Simulation summary

V6RhGa in Pm-3
functional: SCAN+rVV10
electronic density of states near the Fermi level (within about 0.4 eV): 0.980 states/eV per atom

Sr8Ag in I4/mmm, (001) surface, film thickness 6.6 Å
functional: WC
workfunction: 1.3 eV

Mg2ScWO6 in R3, strontium atom occupying a magnesium lattice site (site 2 of 2), 1 in every 8 substituted
functional: HSE06
remark: doubtful: the cells may be in different spin or electronic states, so their differences needn't come from the stated change
electronic density of states near the Fermi level (within about 0.4 eV): 0.311 states/eV per atom

MgScNb2N4 in P2/m
functional: r²SCAN
electronic density of states near the Fermi level (within about 0.4 eV): 0.342 states/eV per atom

NbMoO4 in I-4m2, neutral missing molybdenum atom, relative to the pure elements, supercell of 30 atoms
functional: HSE06
remark: doubtful: it includes the strain energy of another functional's geometry
formation energy E_f: 0.1 eV

MgAu6 in P4/mmm, lithium atom occupying a gold lattice site (8-fold site), 1 in every 24 substituted
functional: SCAN+rVV10
electronic density of states near the Fermi level (within about 0.4 eV): 0.265 states/eV per atom

Ti8C3N4 in C2/m, neutral missing nitrogen atom (site 2 of 3), simulation box of 30 atoms
functional: r²SCAN
electronic density of states near the Fermi level (within about 0.4 eV): 0.479 states/eV per atom

Sr2FeNiO6 in Fm-3m, neutral iron-on-nickel antisite defect, simulation box of 40 atoms
functional: OFR2
largest on-site spin moment: 2.699 μB